| Compound | System | Functional | Remark | sum of the infrared intensities of their stretching vibrations before the step, for light polarized along the surface normal [km/mol] |
|---|---|---|---|---|
| otherwise H-covered Si(110) | those unreacted Si-H bonds that were held in place (9 per cell) around the step Si2H6(g) → Si2H5* + H* (at two bonded surface atoms (bare Si and bare Ge)), 1.3 nm² cell | finite-field PBEsol | not checked against measurements; each bond is taken as a local mode | 64 |